Calculated properties

| compound | space group | theory | largest magnitude of the magnetisation integrated over one Ni-centred atomic sphere [μB] | largest magnitude of the magnetisation integrated over one Pt-centred atomic sphere [μB] | largest magnitude of the magnetisation integrated over one O-centred atomic sphere [μB] |
|---|---|---|---|---|---|
| Ba2NiPtO6 | Fm-3m | HSE06 | 1.78 | 0.77 | 0.21 |